First-principles data

Compound	Functional	Remark	Activation energy (E$_{a}$) relative to the adsorbed reactant state [eV]
the reaction SiH2F* → SiH2* + F* on Ru(0001)	r²SCAN+rVV10//rev-vdW-DF2	the same calculation in rev-vdW-DF2 missed its lab check	1.59
dissociation of adsorbed NHN into adsorbed NH and N on Mo(111)	optB88-vdW//rev-vdW-DF2	the same calculation in rev-vdW-DF2 missed its lab check	0.08